First-principles data

With the learned potential PET-MAD, at its own relaxed structure and not DFT's, we obtain for La6Pt3Sb (lanthanum platinum antimonide) (P63mc) a volume after relaxation with a machine learning potential of 30.12 Å³/atom, an E_f (MLIP energies, MLIP-relaxed geometries) of -0.931 eV/atom and a MLIP energy above competing phases (MLIP-relaxed structures) of 186 meV per atom. With DFT-PBE, we obtain for ReCoB (rhenium cobalt boride) (Pnma) a calculated VBM–CBM gap of 0.00 eV. With r²SCAN+U, we obtain for Li4MgCo3O8 (lithium magnesium cobalt oxide) (R-3m) a formation energy from the elements of -1.84 eV/atom. With r²SCAN+rVV10, we obtain for K6Po2Te (I4/mmm) (spin-paired calculation) a calculated Eg^dir of 2.12 eV. With r²SCAN+rVV10, we obtain for WTaO2Cl5 (Immm) a formation energy from the elements of -1.83 eV/atom. With r²SCAN+rVV10, we obtain for NiRuTaTe2 (nickel ruthenium tantalum telluride) (P21) a volume of 20.4 Å³/atom. With DFT-r2SCAN, we obtain for BrF5 (bromine pentafluoride) (I4) a volume of 15.1 Å³/atom. Calculations on MnHf3N3 (manganese hafnium nitride) (P4/mmm) (compare: mixture) with DFT-PBE yield a PBE band gap of 0.00 eV. With PBE+U, we obtain for PbFe2F6 (C2/c) a ρ_calc of 5.06 g/cm³. Calculations on KTlO2 (potassium thallium oxide) (R-3m) with the RPA on formation and cohesion (on PBE's orbitals) yield a RPA energy of formation ΔEf of -1.19 eV/atom and an E_coh (RPA) of 3.14 eV/atom. Calculations on Rb2SeO3 (P-3m1) with G0W0@r²SCAN yield a calculated difference between the direct and fundamental G0W0 band gaps without excitonic effects of 0.25 eV. With r²SCAN+rVV10, we obtain for Rb2LiRhBr6 (Pnnm) a volume of 28.5 Å³/atom.